DFT results

Sr2Au2Al [#43] by SevenNet-0 (machine-learned potential) -> lowest zone-center optical phonon frequency (negative if imaginary) 34.97 cm^-1
TaZn8 [#139] by PET-OMat-S (machine-learned potential) -> lowest zone-center optical phonon frequency (negative if imaginary) 69.61 cm^-1